First-principles data

* Ba2Ag2NiO2Se2 (space group I4/mmm): r²SCAN electrons per atom (filled shells, O 2p) 5.3, band centre from the valence band top (filled shells, O 2p) -2.23 eV, electrons per atom (filled shells, Se 4p) 5.1, band centre from the valence band top (filled shells, Se 4p) -2.42 eV
* Sc4ZrNi (space group P4/mmm): r²SCAN electrons per atom (filled shells, Sc 3d) 1.8, band centre from the Fermi level (filled shells, Sc 3d) -1.29 eV, electrons per atom (filled shells, Zr 4d) 3.3, band centre from the Fermi level (filled shells, Zr 4d) -1.12 eV, electrons per atom (filled shells, Ni 3d) 8.9, band centre from the Fermi level (filled shells, Ni 3d) -2.23 eV
* YPt3Sn (space group I4mm): r²SCAN electrons per atom (filled shells, Y 4d) 1.9, band centre from the Fermi level (filled shells, Y 4d) -3.18 eV, electrons per atom (filled shells, Pt 5d) 9.0, band centre from the Fermi level (filled shells, Pt 5d) -3.48 eV, electrons per atom (filled shells, Sn 5s) 1.4, band centre from the Fermi level (filled shells, Sn 5s) -8.20 eV
* La2FeNi3As4 (space group P-4m2): r²SCAN electrons per atom (filled shells, La 5d) 2.3, electrons per atom (filled shells, La 4f) 0.2, band centre from the Fermi level (filled shells, La 4f) -2.04 eV, electrons per atom (filled shells, Fe 3d) 6.7, band centre from the Fermi level (filled shells, Fe 3d) -2.74 eV, electrons per atom (filled shells, Ni 3d) 8.9
* Y5Co2Al2 (space group Pbam): r²SCAN electrons per atom (filled shells, Y 4d) 2.1, band centre from the Fermi level (filled shells, Y 4d) -1.51 eV, electrons per atom (filled shells, Co 3d) 7.9, band centre from the Fermi level (filled shells, Co 3d) -1.73 eV, electrons per atom (filled shells, Al 3p) 2.5, band centre from the Fermi level (filled shells, Al 3p) -1.75 eV
* Sr3Ga2Ge2 (space group C2/m): r²SCAN electrons per atom (filled shells, Ge 4p) 3.5, band centre from the Fermi level (filled shells, Ge 4p) -1.87 eV
* BaCu(SeO4)2 (space group P-1): r2SCAN+U electrons per atom (filled shells, Ba 5p) 6.0, band centre from the valence band top (filled shells, Ba 5p) -10.64 eV, electrons per atom (filled shells, Cu 3d) 9.1, band centre from the valence band top (filled shells, Cu 3d) -3.07 eV, electrons per atom (filled shells, Se 4p) 1.4, band centre from the valence band top (filled shells, Se 4p) -5.62 eV
* Ba3U2O7 (space group C2): r2SCAN+U electrons per atom (filled shells, Ba 5p) 5.9, band centre from the valence band top (filled shells, Ba 5p) -14.36 eV, electrons per atom (filled shells, U 6d) 1.5, band centre from the valence band top (filled shells, U 6d) -5.51 eV, electrons per atom (filled shells, U 5f) 2.8, band centre from the valence band top (filled shells, U 5f) -1.71 eV
* CaLa2Ni9 (space group R3m): r²SCAN electrons per atom (filled shells, La 5d) 2.7, band centre from the Fermi level (filled shells, La 5d) -2.79 eV, electrons per atom (filled shells, La 4f) 0.3, band centre from the Fermi level (filled shells, La 4f) -1.85 eV, electrons per atom (filled shells, Ni 3d) 8.9, band centre from the Fermi level (filled shells, Ni 3d) -1.86 eV
* Na4OAt2 (space group I4/mmm): r2SCAN+rVV10 electrons per atom (filled shells, O 2p) 5.4, band centre from the valence band top (filled shells, O 2p) -0.21 eV, electrons per atom (filled shells, At 6p) 5.6, band centre from the valence band top (filled shells, At 6p) -2.17 eV
* CsCu2IBrCl (space group P2_1/m): r2SCAN+rVV10 electrons per atom (filled shells, Br 4p) 5.7, band centre from the valence band top (filled shells, Br 4p) -3.08 eV, electrons per atom (filled shells, Cl 3p) 5.7, band centre from the valence band top (filled shells, Cl 3p) -3.79 eV
* Sr2MnAs2 (space group Ibam): r2SCAN+rVV10 electrons per atom (filled shells, Mn 3d) 5.5, band centre from the valence band top (filled shells, Mn 3d) -2.70 eV, electrons per atom (filled shells, As 4s) 1.8, band centre from the valence band top (filled shells, As 4s) -9.88 eV, electrons per atom (filled shells, As 4p) 4.8, band centre from the valence band top (filled shells, As 4p) -1.71 eV
* CuInF5 (space group C2/c): r2SCAN+U electrons per atom (filled shells, F 2p) 5.6, band centre from the valence band top (filled shells, F 2p) -2.64 eV
* KTlBaCl6 (space group P-31c): r2SCAN+rVV10 electrons per atom (filled shells, K 3p) 6.0, band centre from the valence band top (filled shells, K 3p) -11.05 eV, electrons per atom (filled shells, Tl 6s) 1.0, band centre from the valence band top (filled shells, Tl 6s) -5.46 eV, electrons per atom (filled shells, Tl 6p) 1.3, electrons per atom (filled shells, Ba 5p) 6.0
* Ni2IrCu2Zn2 (space group C2/m): r²SCAN electrons per atom (filled shells, Ni 3d) 8.9, band centre from the Fermi level (filled shells, Ni 3d) -1.81 eV, electrons per atom (filled shells, Ir 5d) 8.4, band centre from the Fermi level (filled shells, Ir 5d) -3.01 eV, electrons per atom (filled shells, Cu 3d) 9.8, band centre from the Fermi level (filled shells, Cu 3d) -3.19 eV
* YRh2GeSi (space group I4mm): r²SCAN electrons per atom (filled shells, Ge 4p) 2.9, band centre from the Fermi level (filled shells, Ge 4p) -3.92 eV, electrons per atom (filled shells, Si 3p) 2.8, band centre from the Fermi level (filled shells, Si 3p) -4.14 eV
* CsIrTeO6 (space group Imma): r²SCAN electrons per atom (filled shells, Te 5p) 1.3, band centre from the valence band top (filled shells, Te 5p) -6.80 eV, electrons per atom (filled shells, O 2p) 4.9, band centre from the valence band top (filled shells, O 2p) -3.73 eV
* Pb4SnTeS4 (space group R3m): r2SCAN+rVV10 electrons per atom (filled shells, Te 5s) 1.7, band centre from the valence band top (filled shells, Te 5s) -11.15 eV, electrons per atom (filled shells, Te 5p) 4.4, band centre from the valence band top (filled shells, Te 5p) -2.52 eV, electrons per atom (filled shells, S 3p) 4.7, band centre from the valence band top (filled shells, S 3p) -3.00 eV
* Ti2RuRh9 (space group P4/mmm): r²SCAN electrons per atom (filled shells, Ti 3d) 2.7, band centre from the Fermi level (filled shells, Ti 3d) -2.53 eV, electrons per atom (filled shells, Ru 4d) 7.2, band centre from the Fermi level (filled shells, Ru 4d) -3.13 eV, electrons per atom (filled shells, Rh 4d) 8.2, band centre from the Fermi level (filled shells, Rh 4d) -3.05 eV
* scheelite-type HfSiO4 (space group I41/a): r²SCAN electrons per atom (filled shells, Hf 5d) 1.6, band centre from the valence band top (filled shells, Hf 5d) -3.86 eV, electrons per atom (filled shells, Si 3p) 0.8, band centre from the valence band top (filled shells, Si 3p) -4.73 eV, electrons per atom (filled shells, O 2p) 5.0, band centre from the valence band top (filled shells, O 2p) -2.92 eV
* SrPt2SnSi (space group P4/nmm): r²SCAN electrons per atom (filled shells, Pt 5d) 9.1, band centre from the Fermi level (filled shells, Pt 5d) -3.78 eV, electrons per atom (filled shells, Sn 5s) 1.5, band centre from the Fermi level (filled shells, Sn 5s) -7.75 eV, electrons per atom (filled shells, Sn 5p) 2.9, band centre from the Fermi level (filled shells, Sn 5p) -3.51 eV
* CsErP2O7 (space group P2_1/c): r²SCAN electrons per atom (filled shells, Cs 5p) 6.0, band centre from the valence band top (filled shells, Cs 5p) -5.99 eV, electrons per atom (filled shells, Er 5d) 1.2, band centre from the valence band top (filled shells, Er 5d) -3.43 eV, electrons per atom (filled shells, P 3p) 1.1, band centre from the valence band top (filled shells, P 3p) -4.96 eV
* NiV2Te6 (space group C2/m): r2SCAN+rVV10 electrons per atom (filled shells, Ni 3d) 8.9, band centre from the Fermi level (filled shells, Ni 3d) -1.71 eV, electrons per atom (filled shells, V 3d) 4.0, band centre from the Fermi level (filled shells, V 3d) -1.75 eV, electrons per atom (filled shells, Te 5s) 1.9, band centre from the Fermi level (filled shells, Te 5s) -11.43 eV
* CsTlZnCl4 (space group P2_1/m): r2SCAN+rVV10 electrons per atom (filled shells, Cs 5p) 6.0, band centre from the valence band top (filled shells, Cs 5p) -6.51 eV, electrons per atom (filled shells, Tl 6s) 2.0, band centre from the valence band top (filled shells, Tl 6s) -2.92 eV, electrons per atom (filled shells, Tl 6p) 0.8, electrons per atom (filled shells, Zn 3d) 10
* Cs3Rb2NaAs2 (space group P3m1): r2SCAN+rVV10 electrons per atom (filled shells, Cs 5p) 6.0, band centre from the valence band top (filled shells, Cs 5p) -9.85 eV, electrons per atom (filled shells, Rb 4p) 6.0, band centre from the valence band top (filled shells, Rb 4p) -12.21 eV, electrons per atom (filled shells, As 4s) 1.8, band centre from the valence band top (filled shells, As 4s) -8.46 eV
* Ni2MnV3(PO4)6 (space group P1): r2SCAN+U electrons per atom (filled shells, Ni 3d) 8.2, band centre from the valence band top (filled shells, Ni 3d) -4.53 eV, electrons per atom (filled shells, Mn 3d) 4.8, band centre from the valence band top (filled shells, Mn 3d) -4.56 eV, electrons per atom (filled shells, V 3d) 3.0, band centre from the valence band top (filled shells, V 3d) -3.84 eV
* LaMg3Al2 (space group Immm): r²SCAN electrons per atom (filled shells, La 5d) 2.6, band centre from the Fermi level (filled shells, La 5d) -1.91 eV, electrons per atom (filled shells, La 4f) 0.1, band centre from the Fermi level (filled shells, La 4f) -1.26 eV, electrons per atom (filled shells, Al 3p) 3.1, band centre from the Fermi level (filled shells, Al 3p) -1.97 eV
* BaYPt2P2 (space group P-3m1): r²SCAN electrons per atom (filled shells, Ba 5p) 6.0, band centre from the Fermi level (filled shells, Ba 5p) -13.52 eV, electrons per atom (filled shells, Y 4d) 1.9, band centre from the Fermi level (filled shells, Y 4d) -3.26 eV, electrons per atom (filled shells, Pt 5d) 9.1, band centre from the Fermi level (filled shells, Pt 5d) -3.58 eV
* Pd6Au5As (space group Immm): r²SCAN electrons per atom (filled shells, As 4p) 3.3, band centre from the Fermi level (filled shells, As 4p) -5.14 eV
* MgCo4P2 (space group P42/mnm): r²SCAN electrons per atom (filled shells, Co 3d) 7.9, band centre from the Fermi level (filled shells, Co 3d) -2.04 eV, electrons per atom (filled shells, P 3p) 3.9, band centre from the Fermi level (filled shells, P 3p) -5.34 eV
* La3Ni3Ir (space group Cmcm): r²SCAN electrons per atom (filled shells, La 5d) 2.4, band centre from the Fermi level (filled shells, La 5d) -2.26 eV, electrons per atom (filled shells, La 4f) 0.2, band centre from the Fermi level (filled shells, La 4f) -1.76 eV, electrons per atom (filled shells, Ni 3d) 8.8, band centre from the Fermi level (filled shells, Ni 3d) -1.83 eV
* ScZrNiSi2 (space group C2/m): r²SCAN electrons per atom (filled shells, Sc 3d) 1.9, band centre from the Fermi level (filled shells, Sc 3d) -2.19 eV, electrons per atom (filled shells, Zr 4d) 3.2, band centre from the Fermi level (filled shells, Zr 4d) -1.89 eV, electrons per atom (filled shells, Ni 3d) 8.9, band centre from the Fermi level (filled shells, Ni 3d) -2.35 eV